DFT results

With DFT-r2SCAN, we obtain for N replacing C (N_{C}) (site 1 of 4) in ordered Ta0.625Nb0.375C (space group R-3m, rhombohedral) (dopant: N, 12.5%) a D(E) averaged from about 0.4 eV below to about 0.4 eV above EF of 0.322 states/eV per atom.
Calculations on a neutral vacancy on the Al sublattice (V_{Al}) (next to 10 Al and 2 Ti) in TiAl7 (space group Fm-3m, cubic) (supercell size: 32 atoms) with DFT (LDA) yield a D(E) averaged from about 0.4 eV below to about 0.4 eV above EF of 0.585 states/eV per atom.
With DFT-r2SCAN, we obtain for Ir2Si (space group Pnma) a D(E) averaged from about 0.4 eV below to about 0.4 eV above EF of 0.448 states/eV per atom.
Calculations on Y replacing Sc (Y_{Sc}) in ScS (space group P63/mmc, hexagonal) (1 of 18 replaced) with DFT-r2SCAN yield a D(E) averaged from about 0.4 eV below to about 0.4 eV above EF of 0.547 states/eV per atom.
With r2SCAN+SOC, we obtain for Sc4SbTe3 (space group Cmmm) a D(E) averaged from about 0.4 eV below to about 0.4 eV above EF of 0.674 states/eV per atom.
With MS1, we obtain for Ti4NbAl11 (space group P4mm, tetragonal) a D(E) averaged from about 0.4 eV below to about 0.4 eV above EF of 0.400 states/eV per atom.
With optPBE-vdW, we obtain for As replacing Sn (As_{Sn}) in Pt2Zn3Sn2 (space group P63/mmc, hexagonal) (1 of 12 replaced) a D(E) averaged from about 0.4 eV below to about 0.4 eV above EF of 0.279 states/eV per atom.
With r2SCAN+rVV10, we obtain for NbW2MoTe8 (space group Pmm2, orthorhombic) (remark: doubtful: the average over energy may be far from the value at the Fermi level itself, and can even change the other way) a D(E) averaged from about 0.4 eV below to about 0.4 eV above EF of 0.320 states/eV per atom.